Simulation summary

Q: What does GGA-PBE give for tetragonal LaPt2GeSi (P4/nmm, No. 129)?
A: The density of electronic states g(E) within roughly 0.2 eV on either side of the Fermi level is 0.554 states/eV per atom.

Task: estimate the GGA-PBEsol result for a (10-10)-oriented hexagonal ZrN surface (P63/mmc, No. 194) (5.5 Å thick layer).
Answer: density of electronic states g(E) within roughly 0.2 eV on either side of the Fermi level 0.435 states/eV per atom

Q: What does GGA-PBEsol give for a (0001)-oriented hexagonal In surface (P63/mmc, No. 194) (8.3 Å thick layer)?
A: The density of electronic states g(E) within roughly 0.2 eV on either side of the Fermi level is 0.573 states/eV per atom.

Q: What does GGA-PBE give for a (001)-oriented MnP-type ZrTe surface (Pnma, No. 62) (10.6 Å thick layer)?
A: The density of electronic states g(E) within roughly 0.2 eV on either side of the Fermi level is 0.904 states/eV per atom.